{"compound": "an adatom of Fe on free-standing monolayer 2H-WS2", "method": "r2SCAN+rVV10", "remark": "not checked against measurements", "formation enthalpy of the neutral defect with respect to bcc Fe [eV]": 3.23}
{"compound": "substrate-free 1L 2H-MoS2 with one Mo adatom", "method": "rev-vdW-DF2", "remark": "the same atoms are lower as another defect; not checked against measurements", "formation enthalpy of the neutral defect with respect to bcc Mo [eV]": 5.03, "defect formation energy in the neutral charge state, Mo-rich limit [eV]": 5.03, "defect formation energy in the neutral charge state, S-rich limit [eV]": 7.70}